Calculated properties

ordered InSbTe0.5S1.5Se (Pm) | rVV10 (remark: doubtful: the cell and its end members may not have kept one structure) | enthalpy of mixing ΔH_mix from the P21/m end members InSbS2Se and InSbTe2Se: 40.47 meV per atom
ordered InSbTe1.5S0.5Se (Pm) | PBEsol+D3(BJ) (remark: doubtful: it includes the strain energy of another functional's geometry) | enthalpy of mixing ΔH_mix from the P21/m end members InSbS2Se and InSbTe2Se: 30.23 meV per atom
InSbTeSSe (Pm) | r2SCAN+D3(BJ) (remark: doubtful: the cell and its end members may not have kept one structure) | enthalpy of mixing ΔH_mix from the P21/m end members InSbS2Se and InSbTe2Se: 60.64 meV per atom